| compound | system | functional | remark | principal ²⁹Si hyperfine value (smallest in size) [MHz] | principal ²⁹Si hyperfine value (middle in size) [MHz] | principal ²⁹Si hyperfine value (largest in size) [MHz] |
|---|---|---|---|---|---|---|
| beta-silicon nitride | substitutional Ir on the Si site, charge -2, spin 1/2, about C1 symmetry, nucleus: Si with 4 N at 1.63 to 1.77 Å, 3.04 Å from the atom with the most spin | HSE06 hybrid DFT | the ground state is unsure; the isotropic part lacks core polarization | -10.4 | -10.9 | -13.7 |
| 4H-silicon carbide | C antisite on the Si site adjacent to substitutional Cl on the C site, 4H polytype, charge 0, spin 1/2, on the hexagonal site of C and the quasi-cubic site of Si, about Cs symmetry, nucleus: Si with 3 C at 1.83 Å, 1 Cl at 2.51 Å and 2 Si at 2.64 to 2.65 Å, with the most spin | HSE06 hybrid DFT | the isotropic part lacks core polarization | -82.9 | -83.0 | -222 |